Task: estimate the PBE result for HfCr₈B₁₂ (Immm).
Answer: net magnetic moment μ 0.00 μ_B/atom

Task: estimate the PW91 result for C14 NbCo2 (P63/mmc).
Answer: net magnetic moment μ 0.31 μ_B/atom

Q: What does LDA give for HfTiCoSi2 (I-4m2)?
A: The net magnetic moment μ is 0.05 μ_B/atom.

Q: What does PBEsol give for TiAuCu2 (P4/mmm) (-3% biaxial strain in the (001) plane, other dimensions held)?
A: The net magnetic moment μ is 0.12 μ_B/atom.

Task: estimate the PBE+U result for CoV₂P₂O₁₀ (P2₁/c).
Answer: net magnetic moment μ 0.33 μ_B/atom

Q: What does LAK give for MgGdNi4 (F-43m)?
A: The net magnetic moment μ is 1.29 μ_B/atom.

Q: What does r²SCAN give for MnCoPd₂ (Pmmm)?
A: The net magnetic moment μ is 1.69 μ_B/atom.

Q: What does r²SCAN give for FeVO₃ (R3c) ((0001)-plane biaxial strain: +1.5%)?
A: The net magnetic moment μ is 1.16 μ_B/atom.
Experimentally, unstrained FeVO3 (phase not stated) has a saturation moment per atom of 0.03 μB (4.2 K, at 11 kG, weak net moment, vibrating coil magnetometer).

Task: estimate the PBE result for Sc2FeRh5B2 (P4/mbm).
Answer: net magnetic moment μ 0.43 μ_B/atom
In the lab, Sc2FeRh5B2 (P4/mbm) shows a saturation moment per atom of 0.33 μB (ordered Ti3Co5B2 type, maximum measured value).

Q: What does r²SCAN give for double perovskite Ba₂NiMoO₆ (pressure: 4 GPa)?
A: The net magnetic moment μ is 0.20 μ_B/atom.

Task: estimate the r²SCAN result for antiperovskite Fe₃PdN.
Answer: net magnetic moment μ 1.76 μ_B/atom

Task: estimate the PBE result for FeNiO2 (P3m1) (-1.2% biaxial strain in the (0001) plane) (remark: doubtful).
Answer: net magnetic moment μ 1.33 μ_B/atom

Q: What does r²SCAN give for SrYNi₂O₅ (P4/mmm)?
A: The net magnetic moment μ is 0.33 μ_B/atom.

Task: estimate the rev-vdW-DF2 result for BeMnPCl (Cm).
Answer: net magnetic moment μ 0.00 μ_B/atom

Task: estimate the vdW-DF-cx result for MnSe₂ (Pa3̄).
Answer: net magnetic moment μ 0.34 μ_B/atom
Experiment gives MnSe2 (P-3m1) a saturation moment per atom of 1.3 μB (monolayer, film, approximate, MBE-grown on GaSe-seeded GaAs).

Q: What does PBE+U give for α-NiMoO₄ (C2/m)?
A: The net magnetic moment μ is 0.33 μ_B/atom.

Task: estimate the PBEsol result for K₂CoI₄ (P2₁/m) ((001)-plane biaxial strain: -0.8%).
Answer: net magnetic moment μ 0.43 μ_B/atom

Q: What does PBE give for MnFePtNi₉ (P4mm)?
A: The net magnetic moment μ is 1.01 μ_B/atom.

Task: estimate the TASK result for MnPS₃ (C2/m) ((001)-plane biaxial strain: +1.6%).
Answer: net magnetic moment μ 0.00 μ_B/atom

Task: estimate the AM05 result for PbRuO₄ (Cmmm).
Answer: net magnetic moment μ 0.00 μ_B/atom

Task: estimate the PBE result for FeNiSn₂ (P6/mmm).
Answer: net magnetic moment μ 0.44 μ_B/atom

Q: What does LDA give for Ba₂FeMoSe₆ (I4/m) (remark: doubtful)?
A: The net magnetic moment μ is 0.18 μ_B/atom.

Task: estimate the PBE result for MnCoP (Pnma).
Answer: net magnetic moment μ 0.99 μ_B/atom
Experimentally, it has a saturation moment per atom of 1 μB (approximate).

Task: estimate the r²SCAN result for Sr₅NiCr₄O₁₄ (C2/m).
Answer: net magnetic moment μ 0.42 μ_B/atom